DFT results

Calculations on vanadium dioxide(B) (C2/m, no. 12) (double counting: following, bands: r2scan, kelvin: 600, wavelength: 633) with r2SCAN+DMFT at 600 K with no U on the anions, paramagnetic, from the conductivity under 0.5 eV yield a ħω_p (DMFT, σ(ω) integrated from 0 to 0.5 eV) of 1.80 eV.
Calculations on Pt7Fe3 (C2/m, no. 12) with r2SCAN+DMFT at 600 K with a fixed double counting, paramagnetic, from the conductivity under 0.5 eV yield a ħω_p (DMFT, σ(ω) integrated from 0 to 0.5 eV) of 5.57 eV.
With r2SCAN+DMFT at 600 K with U = 4.2 eV and no U on the anions, paramagnetic, from the conductivity under 0.5 eV, we obtain for MgMo2O4 (Fd-3m) (u: 4.2, double counting: following, bands: r2scan, kelvin: 600, wavelength: 633) (remark: as a metal, which may be false) a ħω_p (DMFT, σ(ω) integrated from 0 to 0.5 eV) of 3.37 eV.